Computed values

Crystal & Space group & Case & Functional & Remark & Work function [eV] \\
\hline
HfZr & - & slab model of the (11-20) surface, film thickness ~10 Å & PBE & - & 3.14 \\
Fe4S2TeSe & - & two-dimensional crystal & LDA & doubtful & 4.82 \\
KHg2 & Imma & (100) surface, 10.2 Å film & PBEsol & - & 3.00 \\
HfTi2N3(010) surface & C2/c, No. 15 & film thickness 9.2 Å & PBEsol & - & 2.99 \\
PdNiSi4(11-20) surface & R-3m, No. 166 & film thickness 3.9 Å & PBEsol & - & 4.49 \\
WZrSi2 & - & slab model of the (010) surface, ~10 Å thick, indexed on the ordered crystal's axes, outermost Zr replaced by Ta & PBE+SOC & - & 4.09 \\
indium monobismuthide & - & slab model of the (100) surface, approx. thickness 12 Å, Sb instead of the outermost Bi & LDA & - & 4.48 \\
Li3Ga2(0001) surface & R-3m, No. 166 & film thickness 9.2 Å & PBEsol & - & 4.29 \\
GeSi3 & C2 & (100) surface, 13.5 Å film, hydrogen-capped & PBEsol & - & 4.13 \\
TiCrC2(11-20) surface & R-3m, No. 166 & film thickness 5.9 Å & LDA & doubtful & 4.38 \\
PtNiGe2 & Pmc21 & (110) surface, 12.4 Å film & PBE & - & 4.65 \\
Mg5Au & R32 & (10-10) surface, 9.3 Å film & LDA & - & 3.11 \\
CoNi2Si6(100) surface & Immm, No. 71 & film thickness 5.7 Å & PBEsol & - & 4.93 \\
PdNiGe2(010) surface & P2_1/m, No. 11 & film thickness 7.0 Å & vdW-DF & - & 4.37 \\
PtNi2(010) surface & P2_1/m, No. 11 & film thickness 6.7 Å & PBEsol & - & 4.44 \\
AgPd2AuSn2 & P-3m1 & (10-10) surface, 12.1 Å film & LDA & doubtful: the cells may differ in a second way, such as a distortion that only some of them made, so their differences needn't come from the stated change & 4.66 \\